DFT results

the reaction HBr* + O* → OH* + Br* on Mo/N-terminated β-Mo2N(001) by harmonic transition-state theory on r2SCAN+rVV10//rev-vdW-DF2 (remark: the same calculation in rev-vdW-DF2 missed its lab check on barriers; no saddle, as the path falls straight to the products) => log10 of the forward rate constant in site⁻¹ s⁻¹ at 200 °C and unit coverages 12.6, log10 of the forward rate constant in site⁻¹ s⁻¹ at 300 °C and unit coverages 12.7, log10 of the forward rate constant in site⁻¹ s⁻¹ at 400 °C and unit coverages 12.8, log10(k_rev/s⁻¹) at 300 °C, per site at unit coverages -3.7
α-cristobalite SiO2(101) slab bearing 4.9 single silanols (≡Si-OH) per square nanometer of surface, band of the Hf-N stretch of N bonded to two C and Hf (mixed with the rock of CH3 bonded to N; the 2nd highest in wavenumber of 3 such; one mode per cell) at the reacting site after the step O-H* + Hf(NEtMe)4 → O-Hf(NEtMe)3* + HNEtMe, cell covering 1.6 square nanometres by rev-vdW-DF2 (remark: such values missed their lab check in r2SCAN+rVV10; the product may have lower forms) => vibrational frequency in the harmonic approximation 505 1/cm
short-circuited IrO2(101)/AlN(0001)/IrO2(101) capacitor with a wurtzite film and O-terminated electrodes, 8 cation planes thick, rutile IrO2 strained to fit the film, single domain, polarized from bottom to top, with one N moved from the film's outermost layer into the electrode at the top interface, one per 50 Å², neutral cell by r2SCAN+rVV10 (remark: not checked against measurements; an electrode reconstructed; the vacancy moved or changed its form; the defect is spread over several sites) => vacancy–O NN distance in the optimized structure 0.51 Å, vacancy–N NN distance in the optimized structure 2.98 Å, vacancy–Al NN distance in the optimized structure 1.91 Å, distance from the moved N to the nearest O (after relaxation) 2.41 Å, distance from the moved N to the nearest Ir (after relaxation) 1.84 Å
third transition state in the aqueous cleavage of the Ge-N bond of Ge(OH)3-NH2 (a cluster model of the oxidised surface of a nitride of Ge) by F⁻, 3 further explicit waters, etchant at 1 mol/L, associative path; at this point: H transfer by ωB97M-V/SMD//B3LYP-D4 => WBI(Ge–N_leaving) 0.43, intrinsic atomic orbital (IAO) charge on the Ge center 1.72 e, IAO charge on the leaving N -0.75 e
niobium disilicide (space group P6_222), Si excess of 0.2 at.% by r2SCAN + transition-state theory with r2SCAN vibrations (remark: this method missed its lab check on diffusion in compounds; a lower path may exist) => activation energy for net-transport (non-tracer) diffusion of whole formula units along the c axis at 300 °C 3.98 eV, log10[D_f.u. (cm² s⁻¹)] for net mass transport, not tracer diffusion, at 100 °C, ∥ c -57.0, log10[D_f.u. (cm² s⁻¹)] for net mass transport, not tracer diffusion, at 300 °C, ∥ c -38.2, log10[D_f.u. (cm² s⁻¹)] for net mass transport, not tracer diffusion, at 400 °C, ∥ c -33.0, pre-exponential term of the formula-unit diffusion coefficient for net transport in the c direction (not a tracer diffusivity) 0.0006 cm²/s, c-axis activation volume for net diffusive transport of whole formula units (not tracer diffusion) 1.13 atomic volumes
rutile (titanium(IV) oxide), Ti vacancy (V_Ti), -1 charge state, S = 1/2, symmetry close to C1 by DFT-HSE06 (remark: this charge is never the stable one; the state is in doubt) => combined contribution of all oxygen atoms to the net spin magnetisation 1.00 electrons, combined contribution of all titanium atoms to the net spin magnetisation 0.00 electrons
free pair of neutral tellurium and hafnium atoms, lowest-lying state found, classical elastic scattering, repulsive part of the interaction, Te initially at rest, vs. Hf lab kinetic energy by scalar-relativistic r2SCAN (remark: not checked against measurements) => nuclear stopping cross section at 240 eV 666 eV Å², nuclear stopping cross section at 720 eV 1280 eV Å², nuclear stopping cross section at 2399 eV 2410 eV Å², nuclear stopping cross section at 7196 eV 4070 eV Å²
MoOCl4 on the (321) surface of molybdenum precovered with 10.8 hydrogen atoms per nm², 1.11 nm² of surface per periodic cell by optB88-vdW//rev-vdW-DF2 (remark: the same calculation in rev-vdW-DF2 missed its lab check on clean surfaces; it may split as it lands) => surface binding energy of the adsorbate, E_b (negative if bound) -4.98 eV, adsorption energy relative to that on the clean surface (positive = destabilized) 1.81 eV
Hf(NH2)Cl3 adsorbed on HfN(100) exposing both Hf and N atoms by rev-vdW-DF2 (remark: the program warned about an electronic state) => internal N-H bond length of the adsorbate 1.02 Å
gaseous Bi(OH)⁺, doublet, cation of: hydroxobismuth by ωB97X-D3(BJ) => harmonic normal-mode frequency no. 1 of 3 counted from the lowest 682 1/cm, harmonic normal-mode frequency no. 2 of 3 counted from the lowest 756 1/cm, harmonic normal-mode frequency no. 3 of 3 counted from the lowest 3802 1/cm
niobium occupying one tungsten site in a single layer of 2H-WS2 in vacuum with both in-plane lattice constants expanded by 4% by r2SCAN+rVV10 + spin-orbit coupling (remark: such values missed their lab check) => E(0/−) - E_VBM 0.47 eV, E_CBM - E(0/−) 0.51 eV, vacuum-aligned ε(0/-1) -5.20 eV
S adatom on freestanding monolayer 1T-HfS2 by r2SCAN+rVV10 (remark: not checked against measurements) => binding energy of the free neutral atom to the sheet (positive if bound) 2.10 eV
N_O in amorphous In-Zn oxide (In:Zn = 2:1), O site with bond lengths of 1.94, 2.03 Å (O–Zn) and 2.19, 2.20 Å (O–In) before defect formation, ε_F at the CBM, μ = ½E(N2) and ½E(O2) by HISS (remark: a learned potential made the glass; not checked against measurements, and a related check on crystals missed; a single hole may be bound too weakly; one site in one model) => E_form, charge state 0 4.95 eV
bixbyite diindium trioxide (space group Ia-3), Mg in an interstitial position (Mg_i), net charge +2 per defect, number density 1 x 10^20/cm^3, scattering by free charge carriers excluded by r2SCAN + T-matrix and Boltzmann transport (remark: this method missed its lab check on dopants that give free carriers; the defect's scattering is probably a little low) => phonon thermal conductivity at 300 K including only the defect's force-constant perturbation and not its mass 11.6 W m⁻¹ K⁻¹
the reaction SiClI* → SiCl* + I* on Ni/Si-terminated NiSi(111) by harmonic transition-state theory on r2SCAN+rVV10//rev-vdW-DF2 (remark: the same calculation in rev-vdW-DF2 missed its lab check on barriers; the surface itself rearranges; a bond is so stretched that an adsorbate may be little more than its pieces; the saddle has no imaginary mode on a rigid slab; the barrier may be too low, as DFT didn't follow the whole path) => log₁₀ of the forward rate constant k_f (s⁻¹) at 200 °C 12.0, log₁₀ of the forward rate constant k_f (s⁻¹) at 300 °C 12.0, log₁₀ of the forward rate constant k_f (s⁻¹) at 400 °C 12.1
amorphous oxide with a metal composition of In:Ga:Zn = 4:2:3, O atom (bonded to 3 In and 1 Zn; 3.80 Å from the defect) at interstitial H (charge -1; as H on metal; nearest metals Ga at 1.8 Å, In at 1.8 Å, Zn at 2.5 Å, In at 2.8 Å and Ga at 2.8 Å) by DFT-r2SCAN (remark: not checked against measurements; a learned potential made the glass; usually not the lowest form at this charge; without the cell's charged background, about 0.2 eV higher per unit of positive charge; with the core hole its sign may differ) => initial-state contribution to the O 1s binding energy shift from the average over O atoms in the defect-free film 0.18 eV, O 1s binding energy shift in the initial-state approximation, relative to the same atom without the defect 0.03 eV
antipolar Pbca HfO2 co-doped with 6.25% V on the cation sublattice and 3.12% N on the anion sublattice, zero pressure, one Hf30V2O62N2 SQS by r2SCAN+rVV10 => average volume per cation 32.58 Å³
dissociation of adsorbed CCCC to adsorbed CCC and C on the Si termination of PtSi(011) (cell with b < a < c) by harmonic transition-state theory on RPBE//rev-vdW-DF2 (remark: the surface itself rearranges) => log₁₀ of the forward rate constant k_f (s⁻¹) at 200 °C -19.6, log₁₀ of the forward rate constant k_f (s⁻¹) at 300 °C -14.0, log₁₀ of the forward rate constant k_f (s⁻¹) at 400 °C -10.0, log10(k_rev/s⁻¹) at 300 °C, per site at unit coverages 6.4
Al_Zn near the a-HfO2/a-InGaZn4O7 interface, 2.3 Å into the a-InGaZn4O7 from interface 1 by DFT-r2SCAN (remark: one site in one model; shallow levels aren't counted) => Fermi-level-independent charge state in the band gap of amorphous InGaZn4O7 1 e
an isolated pair of neutral C and Zn atoms, lowest electronic state found, classical scattering by the repulsive part of the potential, by centre-of-mass energy by scalar-relativistic MP2 (remark: not checked against measurements) => diffusion cross section at 100 eV 2.03 Å², diffusion cross section at 300 eV 1.12 Å², diffusion cross section at 1000 eV 0.534 Å², diffusion cross section at 3000 eV 0.220 Å²
O-deficient, Dy-doped monoclinic HfO2 (P21/c), 12.5% of cation sites holding Dy and 3.12% of O sites empty for charge neutrality, zero pressure, one Hf28Dy4O62 SQS by r2SCAN+rVV10 => mean Bader net atomic charge on dysprosium 2.20 e, mean Bader net atomic charge on hafnium 2.71 e, mean Bader net atomic charge on oxygen -1.37 e
low-density amorphous InGaZnO4 (4.75 g/cm³), O atom (bonded to 2 Ga and 1 Zn; 2.87 Å from the defect) at an O vacancy holding one H (charge +1; as H on metal; the missing O was bonded to 2 In, 1 Ga and 1 Zn; nearest metals Ga at 2.0 Å, In at 2.0 Å, In at 2.5 Å, Zn at 2.8 Å and Zn at 3.5 Å) by DFT-r2SCAN (remark: such values missed their lab check; a learned potential made the glass) => ¹⁷O quadrupole coupling C_Q (eQV_zz/h) 4.92 MHz, quadrupole asymmetry parameter η 0.57
O vacancy near the interface between amorphous HfO2 and monolayer WS2, HfO2 on top, depth 5.2 Å in a-HfO2 from interface 1, 4-fold Hf-coordinated site, E_F = E_V(1L-WS2), O2 molecule as reference by r2SCAN+rVV10 (remark: one site in one model; includes a wider rearrangement of the stack; not converged with the cell's size; a lower structure may be missing; not checked against measurements) => E_form(q = +2) 1.08 eV
gaseous P(SiH3)3, name: tris(silyl)phosphine by ωB97M-V//ωB97X-D3(BJ) (remark: the ion is at best metastable) => Si 3p contribution to the orbital occupied by the extra electron at the optimized anion geometry 39 %, P 3p contribution to the orbital occupied by the extra electron at the optimized anion geometry 31 %, Si 3s contribution to the orbital occupied by the extra electron at the optimized anion geometry 14 %, H 1s contribution to the orbital occupied by the extra electron at the optimized anion geometry 10 %, excess-electron orbital RMS radius (optimised anion) 2.4 Å